rev-vdW-DF2 gives a bilayer of BiTeCl (Te-Bi-Cl from the bottom) on BiTeCl (Cl-Bi-Te from the bottom) sliding from AcB CbA to AcB AcB stacking (stacking sequence read from the bottom up, capital letters denote anions) (remark: not checked against measurements) a lattice parameter fixed to that of the isolated monolayer of 4.250 Å. r²SCAN+rVV10 predicts that a bilayer of H-MoSeTe (Se-Mo-Te from the bottom) on H-MoSeTe (Te-Mo-Se from the bottom) sliding from AbA BaB to AbA CbC stacking (sites lettered from the bottom, anions in capitals) (remark: not checked against measurements) has a lattice parameter fixed to that of the isolated monolayer of 3.418 Å, a magnitude of the electrostatic potential step across a lone H-MoSeTe layer on this lattice of 0.788 V, an interlayer binding energy (BE) for the stacking sequence AbA BaB of 21.66 meV Å⁻², a sliding energy barrier from AbA BaB stacking of 20.50 meV per unit cell, a sliding energy barrier per unit area from AbA BaB stacking of 2.026 meV Å⁻² and an E_barrier (sliding from AbA CbC) of 10.80 meV per unit cell. LDA gives a monolayer of In2SSe2 adopting the α-In2Se3 structure, layer sequence Se–In–S–In–Se from top to bottom (geometry optimized from a polar guess, CN 4 metal at the bottom and CN 6 metal at the top) (remark: not checked against measurements) a lattice parameter of 3.944 Å, a height difference h between the uppermost and lowermost atomic planes of 6.51 Å, a vertical position of the middle anion relative to the mean of the two metal heights (positive up) of 0.415 Å, an out-of-plane polarization P_2D (positive upward) of -12.53 pC/m and an electric potential of the vacuum above relative to the vacuum below of -1.415 V. LDA predicts that a bilayer of GaSe-type GaInS2 (S-In-Ga-S from the bottom) on SnSe2 sliding from AbC AccA to AbC BaaB stacking (anion positions in capital letters, lowest plane first, strained to remove the lattice mismatch) (remark: not checked against measurements) has a lattice parameter of 3.712 Å, a Δ(V_vac,top − V_vac,bottom) of -51.0 mV, a switchable P_2D (half the absolute change in vertical dipole per area) of 0.226 pC/m, a sliding barrier per unit cell out of AbC AccA stacking of 19.60 meV per unit cell, an energy barrier per interface area for sliding out of AbC AccA stacking of 1.642 meV Å⁻² and a sliding barrier out of AbC BaaB stacking of 10.49 meV per unit cell. optB86b-vdW predicts that a bilayer of ZrSSe (S-Zr-Se from the bottom) on ZrSSe (Se-Zr-S from the bottom) sliding from AcB CaB to AcB AbC stacking (stacking sequence read from the bottom up, capital letters denote anions) (remark: not checked against measurements) has a lattice parameter fixed to that of the isolated monolayer of 3.708 Å, a Δ(V_vac,top − V_vac,bottom) of 38.9 mV, a switchable P_2D (half the absolute change in vertical dipole per area) of 0.172 pC/m, a single-layer 2D elastic constant C11 of 72.4 N/m and a single-layer 2D elastic constant C12 of 14.6 N/m. r²SCAN+rVV10 predicts that a parallel bilayer of CdI2-type ZnBr2 on SnS2 sliding from AbC AbC to AbC BcA stacking (anion positions in capital letters, lowest plane first, strained to remove the lattice mismatch) (remark: not checked against measurements) has a lattice parameter of 3.681 Å, a biaxial strain in the SnS2 layer of 0.70 %, a biaxial strain of the CdI2-type ZnBr2 layer of -1.16 %, a Δ(V_vac,top − V_vac,bottom) of -21.5 mV, a switchable P_2D (half the absolute change in vertical dipole per area) of 0.095 pC/m and an interlayer binding energy for AbC AbC stacking of 13.91 meV Å⁻². r²SCAN+rVV10 predicts that an antiparallel bilayer of MgCl2 sliding from AbC AcB to AbC BaC stacking (sites lettered from the bottom, anions in capitals) has a lattice parameter fixed to that of the isolated monolayer of 3.613 Å. rev-vdW-DF2 gives a parallel WSi2N4 bilayer sliding from AbBcBbA BcCaCcB to AbBcBbA CaAbAaC stacking (under a normal load of 8 GPa, stacking sequence read from the bottom, uppercase = anion) (remark: not checked against measurements) a lattice parameter fixed to that of the isolated monolayer of 2.909 Å, a Δ(V_vac,top − V_vac,bottom) of -734.6 mV, a switchable P_2D (half the absolute change in vertical dipole per area) of 3.252 pC/m, a maximum lateral force per unit area during interlayer sliding of 1576 MPa, a single-layer 2D elastic constant C11 of 558.6 N/m and a single-layer 2D elastic constant C12 of 156.1 N/m. PBEsol gives monolayer CuInP2Se6 in the CuInP2S6 structure (biaxially strained by -2%, optimized starting from a polar structure, up-polarized) (remark: not checked against measurements; another form is lower than the polar one) a lattice parameter of 6.239 Å, a height difference h between the uppermost and lowermost atomic planes of 3.51 Å, an out-of-plane polarization P_2D (positive upward) of 2.85 pC/m, an electric potential of the vacuum above relative to the vacuum below of 0.322 V and a mean in-plane 2D stress, positive for tension of -1.98 N/m. LDA predicts that an antiparallel vdW heterojunction of 1L MgCl2 on 1L HfS2 during interlayer slip from AbC-AcB to AbC-BaC (anion positions in capital letters, lowest plane first, strained to remove the lattice mismatch) (remark: not checked against measurements) has a lattice parameter of 3.563 Å, a Δ(V_vac,top − V_vac,bottom) of -35.9 mV, a switchable P_2D (half the absolute change in vertical dipole per area) of 0.159 pC/m, an energy barrier to interlayer sliding away from AbC AcB stacking of 15.53 meV per unit cell, a sliding barrier per area out of AbC AcB stacking of 1.413 meV Å⁻² and an energy barrier to interlayer sliding away from AbC BaC stacking of 5.13 meV per unit cell.